Calculated properties

## amorphous InGaZnO$_4$ (a-InGaZnO$_4$), O atom (bonded to 3 Ga; 3.33 Å from the defect) at an O vacancy (charge +2; the missing O was bonded to 2 In and 1 Zn; nearest metals Zn at 2.0 Å, In at 2.1 Å, In at 2.3 Å, Zn at 2.7 Å and Zn at 3.1 Å)
r²SCAN results
remark: such values missed their lab check; a learned potential made the glass
¹⁷O C_Q: 4.58 MHz
asymmetry parameter of the nuclear quadrupole interaction: 0.40

## non-crystalline In-Zn oxide of metal composition In:Zn = 1:1, O atom (bonded to 3 In and 1 Zn; to 3 In without the defect; 2.57 Å from the defect) at interstitial H (charge -1; as H on metal; nearest metals In at 1.8 Å, In at 2.0 Å, In at 2.9 Å, In at 2.9 Å and In at 3.0 Å)
r²SCAN results
remark: such values missed their lab check; a learned potential made the glass; usually not the lowest form at this charge
¹⁷O C_Q: 2.15 MHz
asymmetry parameter of the nuclear quadrupole interaction: 0.56

## amorphous In-Ga-Zn oxide (In:Ga:Zn = 3:1:1), O atom (bonded to 1 In and 2 Zn at 1.90 to 2.11 Å), defect-free, quenched sample 3
r²SCAN results
remark: such values missed their lab check; a learned potential made the glass
¹⁷O C_Q: 3.20 MHz
asymmetry parameter of the nuclear quadrupole interaction: 0.23

## non-crystalline In-Ga oxide of metal composition In:Ga = 3:1, O atom (bonded to 3 In and 1 Ga at 2.08 to 2.14 Å), undefected host, quenched structure no. 2
HSE06 on r²SCAN geometries results
remark: such values missed their lab check; a learned potential made the glass
¹⁷O C_Q: -2.21 MHz

## amorphous oxide with a metal composition of In:Ga:Zn = 2:2:1, O atom (bonded to 2 In and 1 Ga at 1.89 to 2.09 Å), undefected host, quenched structure no. 2
r²SCAN with semicore states results
remark: such values missed their lab check; a learned potential made the glass
¹⁷O C_Q: 6.02 MHz

## amorphous oxide with a metal composition of In:Ga:Zn = 3:1:2, O atom (bonded to 1 In, 1 Ga and 2 Zn at 1.87 to 2.20 Å) (the higher in coupling of 2 such), undefected host, quenched structure no. 6
r²SCAN results
remark: such values missed their lab check; a learned potential made the glass
¹⁷O C_Q: 1.96 MHz
asymmetry parameter of the nuclear quadrupole interaction: 0.54

## amorphous In-Ga-Zn oxide (In:Ga:Zn = 2:1:1), O atom (bonded to 1 In, 1 Ga and 1 Zn at 1.81 to 2.13 Å), defect-free, quenched sample 6
LAK on r²SCAN geometries results
remark: such values missed their lab check; a learned potential made the glass
¹⁷O C_Q: 3.67 MHz

## non-crystalline In-Zn oxide of metal composition In:Zn = 1:5, O atom (bonded to 1 In and 3 Zn at 1.90 to 2.30 Å), undefected host, quenched structure no. 1
r²SCAN results
remark: such values missed their lab check; a learned potential made the glass
¹⁷O C_Q: -2.03 MHz
asymmetry parameter of the nuclear quadrupole interaction: 0.18

## amorphous oxide with a metal composition of In:Ga:Zn = 1:3:2, O atom (bonded to 1 In, 2 Ga and 1 Zn at 1.91 to 2.33 Å), undefected host, quenched structure no. 1
r²SCAN results
remark: such values missed their lab check; a learned potential made the glass; the sign means little, as η is near 1
¹⁷O C_Q: 1.93 MHz
asymmetry parameter of the nuclear quadrupole interaction: 0.94

## amorphous oxide with a metal composition of In:Ga:Zn = 1:3:6, O atom (bonded to 1 In, 1 Ga and 2 Zn; 3.22 Å from the defect) at an O vacancy holding two H (charge +2; as one H on metal and a hydroxyl; the missing O was bonded to 1 Ga and 3 Zn; nearest metals Ga at 1.8 Å, Zn at 2.1 Å, Zn at 2.3 Å, Zn at 2.8 Å and Zn at 3.3 Å)
r²SCAN results
remark: such values missed their lab check; a learned potential made the glass; the structure isn't a minimum in HSE06
¹⁷O C_Q: -2.99 MHz
asymmetry parameter of the nuclear quadrupole interaction: 0.24

## amorphous In-Ga-Zn oxide (In:Ga:Zn = 4:2:3), O atom (bonded to 2 In and 2 Zn at 1.94 to 2.21 Å), defect-free, quenched sample 5
r²SCAN with semicore states results
remark: such values missed their lab check; a learned potential made the glass
¹⁷O C_Q: -2.58 MHz

## amorphous In-Ga-Zn oxide (In:Ga:Zn = 4:1:1), O atom (neighbours Zn at 1.98 Å (which has 5 O), In at 2.13 Å (4 O), In at 2.16 Å (6 O), In at 2.22 Å (6 O); 2.96 Å from the defect) at an O vacancy (charge 0; the missing O was bonded to 2 In, 1 Ga and 1 Zn; nearest metals Ga at 1.3 Å, In at 2.0 Å, In at 2.4 Å, Zn at 2.5 Å and In at 3.5 Å)
LAK on r²SCAN geometries results
remark: such values missed their lab check; a learned potential made the glass
¹⁷O C_Q: -1.61 MHz
asymmetry parameter of the nuclear quadrupole interaction: 0.44